| Formula | Space group | Method | Energy of formation [eV per atom] | observed |
|---|---|---|---|---|
| Zr3ZnO | Pm-3m | r2SCAN | -1.2 | - |
| silicon dioxide | Pn-3m | r2SCAN | -2.7 | SiO2 (amorphous, glass): formation enthalpy = -903.49 kJ/mol |
| V2B3 | Cmcm | r2SCAN | -0.8 | formation enthalpy = -345.18 kJ/mol (298 K) |
| NdPtAl3 | I4mm | r2SCAN | -0.9 | - |